r²SCAN ΔSCF predicts that a nearest-neighbor S_Ge–F_i pair in Ge (at the measured lattice, charge +1, atom: F with 1 Ge at 1.90 Å, part of the defect) (remark: such values missed their lab check, which had only other elements; one k-point can split like atoms by about 0.3 eV) has a F 1s core-level binding energy shift relative to interstitial F in charge state -1 of 1.90 eV, an initial-state contribution to the F 1s core-level shift relative to interstitial F in charge state -1 of 1.65 eV and a final-state component of the F 1s CLS (vs. F_i with q = -1) of 0.25 eV.

HSE06 ΔSCF on r²SCAN+rVV10 geometries gives an F atom (bonded to Hf of the surface; F-surface Hf 1.99 Å) of reacted NF3 (split into NO (with O from the slab, on O) and 3 × F (on Hf)) on hydroxylated (001) surface of monoclinic HfO2 with 7.6 bridging OH groups per nm² (θ = 0.95 nm⁻²) (remark: not checked against measurements; other products may be lower) a F 1s BE shift (reference: F attached to N in NF3 vapor) of -5.81 eV.

PBEsol ΔSCF on r²SCAN+rVV10 geometries gives an F atom (bonded to 2 W of the surface; one of 2 alike) of reacted hexafluorobutadiene (split into 3 × F (on W) and C4F3 (on W)) on adsorbate-free W(110) (θ = 0.88 nm⁻²) (remark: not checked against measurements; other products may be lower) a core-level F 1s binding-energy shift (relative to F bonded to C in gaseous C4F6, a weighted mean over 6 such atoms, after adding the adsorbate-free surface's work function) of -5.02 eV.

HSE06 ΔSCF on r²SCAN+rVV10 geometries gives an F atom (in ClF2; bonded to Cl; F-Cl 1.64 Å) of reacted ClF3 (split into ClF2HO (with OH from the slab, with no bond to the surface) and F (on Si)) on (101) face of alpha-cristobalite SiO2 carrying 4.9 hydroxyls per square nanometre as single silanols (θ = 0.61 nm⁻²) (remark: not checked against measurements; other products may be lower; less sure, as electrons probably drifted into a level that the hole pulls down) a ΔBE F 1s vs. gaseous ClF3 reference averaged over 3 F atoms bonded to Cl of -0.60 eV.

PBEsol ΔSCF on r²SCAN geometries predicts that a nearest-neighbor F_O–Zn_Al pair in corundum (Al2O3) (charge -2, atom: F with 3 Al at 1.77 to 2.29 Å, 3 O at 2.16 to 2.29 Å and 1 Zn at 2.17 Å, part of the defect) (remark: such values missed their lab check, which had only other elements) has a F 1s BE shift referenced to the fluorine-on-oxygen defect with charge +1 of -4.34 eV.

PBEsol ΔSCF on r²SCAN+rVV10 geometries predicts that an F atom (bonded to Ta of the surface) of reacted CH3F (split into CH3 (on Ta) and F (on Ta)) on distorted cubic TaN(100) without adsorbates (θ = 0.65 nm⁻²) (remark: not checked against measurements; the thin slab distorts; the surface is metastable, as it has a lower form; the slab is probably too thin, so it may be 0.4 eV off; other products may be lower) has a F 1s binding energy shift relative to F bonded to C in gas-phase CH3F (work function of the adsorbate-free surface added) of -5.18 eV.